RPBE on r²SCAN+rVV10 geometries gives a shorted capacitor of polar (Pca21) Hf0.5Zr0.5O2 (001) between Mo(110) electrodes (8 cation planes thick, ordered alloy, bcc Mo strained to fit the film, abrupt single-domain model, polarization counted from cubic fluorite, with Nb in place of all the outermost cations and 1/2 O added for each outermost cation at its top interface, polarized toward the top interface) (remark: not checked against measurements) a shift of the top interface's electron barrier from the stoichiometric interface's of 0.25 eV.
r²SCAN+rVV10 predicts that (0001)-oriented wurtzite AlN between shorted (111)-oriented platinum electrodes (8 cation planes thick, fcc Pt strained to fit the film, single domain, with 1/3 F added for each outermost cation at its top interface, polarized away from the top interface) (remark: not checked against measurements; an interface reacted; an electrode reconstructed in the reference capacitor) has a shift of the top interface's electron barrier from the stoichiometric interface's of -0.43 eV.
r²SCAN+rVV10 gives a ferroelectric o-phase (Pca21) Hf₀.₅Zr₀.₅O₂ (001) layer between two grounded O-terminated IrO₂ (100) contacts (8 cation planes thick, ordered alloy, rutile IrO2 strained to fit the film, abrupt single-domain model, polarization counted from cubic fluorite, with 1 O removed for each outermost cation at its top interface, polarized toward the top interface) (remark: not checked against measurements; some inner layers became tetragonal or distorted; an electrode reconstructed; the reference film became distorted at an interface) a shift of the top interface's electron barrier from the stoichiometric interface's of -0.13 eV.
RPBE on r²SCAN+rVV10 geometries gives a ferroelectric o-phase (Pca21) Hf₀.₅Zr₀.₅O₂ (001) layer between two grounded W (110) contacts (8 cation planes thick, ordered alloy, bcc W strained to fit the film, abrupt single-domain model, polarization counted from cubic fluorite, with Ti in place of all the outermost cations at its top interface, polarized away from the top interface) (remark: not checked against measurements) a shift of the top interface's electron barrier from the stoichiometric interface's of 0.26 eV.
PBEsol on r²SCAN+rVV10 geometries predicts that a ferroelectric o-phase (Pca21) ZrO₂ (111) layer between two grounded Ru (0001) contacts (6 cation planes thick, hcp Ru strained to fit the film, abrupt single-domain model, polarization counted from cubic fluorite, with 1/2 O removed and 1/2 N added for each outermost cation at its top interface, polarized away from the top interface) (remark: not checked against measurements) has a shift of the top interface's electron barrier from the stoichiometric interface's of -0.07 eV.
RPBE on r²SCAN+rVV10 geometries predicts that the Pt(111)/Pca2_1-Hf₀.₅Zr₀.₅O₂(111)/Pt(111) junction in short circuit (6 cation planes thick, ordered alloy, fcc Pt strained to fit the film, abrupt single-domain model, polarization counted from cubic fluorite, with 1/2 H added for each outermost cation at its top interface, polarized toward the top interface) (remark: not checked against measurements; an electrode reconstructed; an electrode reconstructed in the reference capacitor) has a shift of the top interface's electron barrier from the stoichiometric interface's of -0.23 eV.
RPBE on r²SCAN+rVV10 geometries gives a ferroelectric o-phase (Pca21) Hf₀.₅Zr₀.₅O₂ (001) layer between two grounded N-terminated TiN (111) contacts (thickness 8 cation planes, ordered alloy, NaCl-type TiN strained to the film, abrupt single-domain model, cubic fluorite as the polarization reference, top interface with 1/2 additional H per outermost cation, polarization down (away from the top)) (remark: not checked against measurements; an electrode reconstructed; an electrode reconstructed in the reference capacitor) a shift of the top interface's electron barrier from the stoichiometric interface's of -0.64 eV.
RPBE on r²SCAN+rVV10 geometries predicts that the short-circuited Ru/wz-AlN/Ru heterostructure with all layers (0001)-oriented (8 cation planes thick, hcp Ru strained to fit the film, abrupt single-domain model, with 1 N added for each outermost cation at its top interface, polarized toward the top interface) (remark: not checked against measurements; sensitive to the k-mesh in the reference capacitor) has a shift of the top interface's electron barrier from the stoichiometric interface's of 0.00 eV.
r²SCAN+rVV10 gives a ferroelectric o-phase (Pca21) Hf₀.₅Zr₀.₅O₂ (001) layer between two grounded Ta-terminated TaN (111) contacts (8 cation planes thick, ordered alloy, rock-salt TaN strained to fit the film, abrupt single-domain model, polarization counted from cubic fluorite, with 1 O added for each outermost cation at its top interface, polarized toward the top interface) (remark: not checked against measurements; an electrode reconstructed; an electrode reconstructed in the reference capacitor) a shift of the top interface's electron barrier from the stoichiometric interface's of -1.15 eV.
r²SCAN+rVV10 gives a ferroelectric o-phase (Pca21) ZrO₂ (001) layer between two grounded Mo (110) contacts (8 cation planes thick, bcc Mo strained to fit the film, abrupt single-domain model, polarization counted from cubic fluorite, with 1 O added for each outermost cation at its top interface, polarized toward the top interface) (remark: not checked against measurements) a shift of the top interface's electron barrier from the stoichiometric interface's of 0.02 eV.
RPBE on r²SCAN+rVV10 geometries predicts that the Ir(111)/Pca2_1-Hf₀.₅Zr₀.₅O₂(111)/Ir(111) junction in short circuit (6 cation planes thick, ordered alloy, fcc Ir strained to fit the film, abrupt single-domain model, polarization counted from cubic fluorite, with 1 O added for each outermost cation at its top interface, polarized toward the top interface) (remark: not checked against measurements) has a shift of the top interface's electron barrier from the stoichiometric interface's of 0.77 eV.
r²SCAN+rVV10 predicts that (0001)-oriented wurtzite Al₀.₆₇Sc₀.₃₃N between shorted (111)-oriented platinum electrodes (8-cation-plane film, zigzag-chain ordered alloy, fcc Pt electrodes strained in-plane to match the film, sharp interfaces, single domain, terminal cation layer at the top interface fully substituted by Ga, P directed away from the top interface) (remark: not checked against measurements) has a shift of the top interface's electron barrier from the stoichiometric interface's of -0.24 eV.
LDA on r²SCAN+rVV10 geometries predicts that a shorted capacitor of wurtzite Al0.67Sc0.33N (0001) between Mo(110) electrodes (8 cation planes thick, ordered alloy with zigzag chains of the rarer cation, bcc Mo strained to fit the film, abrupt single-domain model, with Sc in place of all the outermost cations at its top interface, polarized toward the top interface) (remark: not checked against measurements) has a shift of the top interface's electron barrier from the stoichiometric interface's of 0.74 eV.
RPBE on r²SCAN+rVV10 geometries predicts that a shorted capacitor of tetragonal (P4mm) BaTiO3 (001) between Pt(001) electrodes (17 cation planes thick, ending in TiO2, fcc Pt strained to fit the film, abrupt single-domain model, with Sn in place of all the outermost cations at its top interface, polarized toward the top interface) (remark: not checked against measurements; carriers spilled into the film in r2SCAN+rVV10, so barriers and fields reflect a pinned band edge, not the interface in the reference capacitor) has a shift of the top interface's electron barrier from the stoichiometric interface's of 1.68 eV.
r²SCAN+rVV10 predicts that a polar orthorhombic Hf₀.₅Zr₀.₅O₂(001) thin film (space group Pca2_1) with silicon-terminated CoSi₂(001) top and bottom electrodes shorted together (8 cation planes thick, ordered alloy, fluorite-type CoSi2 strained to fit the film, abrupt single-domain model, polarization counted from cubic fluorite, with 1/2 O removed and 1/2 N added for each outermost cation at its top interface, polarized toward the top interface) (remark: not checked against measurements; the electrode is strained by up to 5.1%) has a shift of the top interface's electron barrier from the stoichiometric interface's of 0.51 eV.
RPBE on r²SCAN+rVV10 geometries predicts that a Pca2_1 Hf₀.₅Zr₀.₅O₂(001) ferroelectric capacitor with RuAl(110) top and bottom electrodes in short circuit (film 8 cation planes thick, ordered alloy, RuAl (CsCl type) coherently strained to the film, abrupt single-domain model, polarization relative to cubic fluorite, top interface with 1/2 F added per outermost cation, polarized toward the top interface) (remark: not checked against measurements) has a shift of the top interface's electron barrier from the stoichiometric interface's of 0.45 eV.
r²SCAN+rVV10 predicts that a ferroelectric o-phase (Pca21) Hf₀.₅Zr₀.₅O₂ (001) layer between two grounded O-terminated RuO₂ (100) contacts (8 cation planes thick, ordered alloy, rutile RuO2 strained to fit the film, abrupt single-domain model, polarization counted from cubic fluorite, with 1/2 H added for each outermost cation at its top interface, polarized toward the top interface) (remark: not checked against measurements; an electrode reconstructed; sensitive to spin; sensitive to spin in the reference capacitor; the reference film became distorted at an interface) has a shift of the top interface's electron barrier from the stoichiometric interface's of 0.10 eV.
TASK on r²SCAN+rVV10 geometries predicts that a ferroelectric o-phase (Pca21) ZrO₂ (001) layer between two grounded Ti-terminated TiN (111) contacts (8 cation planes thick, rock-salt TiN strained to fit the film, abrupt single-domain model, polarization counted from cubic fluorite, with 1/2 O added and 1/2 H added for each outermost cation at its top interface, polarized toward the top interface) (remark: not checked against measurements; a band edge is near the Fermi level in r2SCAN+rVV10, so carriers may spill into the film in the reference capacitor; electrons in the film probably pin an interface's barrier in the reference capacitor) has a shift of the top interface's electron barrier from the stoichiometric interface's of 0.61 eV.
RPBE on r²SCAN+rVV10 geometries gives the Rh(111)/Pca2_1-Hf₀.₅Zr₀.₅O₂(111)/Rh(111) junction in short circuit (6 cation planes thick, ordered alloy, fcc Rh strained to fit the film, abrupt single-domain model, polarization counted from cubic fluorite, with 1/2 O removed for each outermost cation at its top interface, polarized toward the top interface) (remark: not checked against measurements) a shift of the top interface's electron barrier from the stoichiometric interface's of -0.25 eV.
TASK on r²SCAN+rVV10 geometries gives a shorted capacitor of polar (Pca21) HfO2 (001) between Mo(110) electrodes (8 cation planes thick, bcc Mo strained to fit the film, abrupt single-domain model, polarization counted from cubic fluorite, with 1/2 O removed and 1/2 N added for each outermost cation at its top interface, polarized toward the top interface) (remark: not checked against measurements) a shift of the top interface's electron barrier from the stoichiometric interface's of -0.95 eV.
r²SCAN+rVV10 gives a shorted capacitor of wurtzite Al0.67Sc0.33N (0001) between Ti-ended TiN(111) electrodes (8 cation planes thick, ordered alloy with zigzag chains of the rarer cation, rock-salt TiN strained to fit the film, single domain, with 1/3 F added for each outermost cation at its top interface, polarized toward the top interface) (remark: not checked against measurements; the electrode is strained by up to 5.6%) a shift of the top interface's electron barrier from the stoichiometric interface's of -0.50 eV.